DFT results

- hexagonal AlGa3B4N4P4 (space group P-6m2), +1% isotropic strain within the (0001) plane: PBE+D3(BJ) (remark: doubtful: the gap is so narrow that the bands may be inverted) hole mass (harmonic mean over directions) 0.241 m_e
- tetragonal Hf2GeSiO8 (space group I-4): DFT-PBEsol (remark: doubtful) hole mass (harmonic mean over directions) 1.415 m_e
- orthorhombic Y4InN5 (space group Immm): DFT-PBEsol hole mass (harmonic mean over directions) 0.488 m_e
- triclinic Mg2Zn2S2SeTe (space group P1), under biaxial strain of -3% in the (001) plane, other dimensions fixed: DFT-PBE hole mass (harmonic mean over directions) 0.454 m_e, energy relative to the unstrained cell 17.48 meV/atom, mean in-plane stress, positive in tension -3.849 GPa
- orthorhombic YAgSTe (space group Pmm2), -1% isotropic strain within the (001) plane: GLLB-SC hole mass (harmonic mean over directions) 0.617 m_e
- monoclinic YScAl4N6 (space group Cm), +1.5% isotropic strain within the (001) plane: DFT-PBE hole mass (harmonic mean over directions) 0.508 m_e, energy relative to the unstrained cell 3.527 meV/atom, mean in-plane stress, positive in tension 3.815 GPa
- Al3As2Sb (space group P3m1), +1.5% biaxial strain in the (10-10) plane: DFT-PBEsol hole mass (harmonic mean over directions) 0.213 m_e, energy relative to the unstrained cell 4.369 meV/atom, mean in-plane stress, positive in tension 1.852 GPa
- trigonal PbZnSeTe (space group P3m1): DFT-PBEsol hole mass (harmonic mean over directions) 0.354 m_e